DFT results

According to DFT-PBEsol, a neutral N vacancy (site 4 of 5) in In2B3N5 (Cm) (30-atom cell, from the pure elements) has a formation energy of 0.77 eV.

According to DFT-r2SCAN, Cd2Zn4S3Se3 (Pmm2) has a lattice constant a of 3.998 Å, a lattice constant b of 4.013 Å and a lattice constant c of 17.19 Å.

At the r2SCAN+SOC level, a La-for-Sr substitution (LaSr) in Pd2PtSrAs (C2/m) (1 out of 6) (remark: doubtful: it includes the strain energy of another functional's geometry) shows a substitution energy of -1.05 eV.

At the DFT-HSE06 level, Sc2In3N5 (R3m) shows a volume of 15.0 Å³ per atom.